First-principles data

According to SevenNet-0+D3(BJ) (machine-learned potential), triclinic C6H6Ga2F2O4 (P-1) (remark: without LO-TO splitting) has a top optical phonon of 3286 cm-1. According to MACE-MPA-0 (machine-learned potential), Ca3CdO4 (Pmmm) (remark: without LO-TO splitting) has a top optical phonon of 442 cm-1. According to PET-MAD-S 1.6 (machine-learned potential), cubic WAs2 (Pa-3) (remark: without LO-TO splitting) has a top optical phonon of 200 cm-1. At the DFT-PBEsol level, orthorhombic Y8C2BiAs3 (Amm2) (remark: without LO-TO splitting) shows a top optical phonon of 565 cm-1. At the SevenNet-l3i5+D3(BJ) (machine-learned potential) level, monoclinic K4ThSe4 (C2/m) (remark: without LO-TO splitting) shows a top optical phonon of 165 cm-1. At the EAM (force field) level, Pd5Mg (C2/m) (remark: without LO-TO splitting) shows a top optical phonon of 369 cm-1. According to SevenNet-0 (machine-learned potential), tetragonal MnCu4Al5 (P4/mmm) (remark: without LO-TO splitting) has a top optical phonon of 363 cm-1. At the DFT-r2SCAN level, trigonal ordered In0.5Sc0.5BN2 (P3m1) (remark: without LO-TO splitting) shows a top optical phonon of 1194 cm-1. At the rVV10 level, monoclinic C6H14O5 (C2) (under 4.5 GPa pressure) (remark: without LO-TO splitting) shows a top optical phonon of 3190 cm-1. At the PET-OMAD-S (machine-learned potential) level, trigonal CdHg5S5Se (P3m1) (remark: without LO-TO splitting) shows a top optical phonon of 284 cm-1. According to DFT-PBEsol, NbMnCoPt (Pmmm) (remark: without LO-TO splitting) has a top optical phonon of 269 cm-1. At the DFT-HSE06 level, tetragonal MgSc2Fe (P4/mmm) (+2% biaxial strain parallel to (001)) (remark: without LO-TO splitting) shows a top optical phonon of 296 cm-1. At the DFT-PBEsol level, trigonal CsCrS2O8 (P-3) (remark: without LO-TO splitting) shows a top optical phonon of 1209 cm-1. At the DFT-PBEsol level, orthorhombic Rh2SiAs (Pmc21) (remark: without LO-TO splitting) shows a top optical phonon of 393 cm-1. According to BEEF-vdW, Al7PAs4Sb2 (R3m) (remark: without LO-TO splitting) has a top optical phonon of 425 cm-1. According to DFT-PBEsol, monoclinic Mg2PbSnSe4 (P2/m) (remark: without LO-TO splitting) has a top optical phonon of 224 cm-1.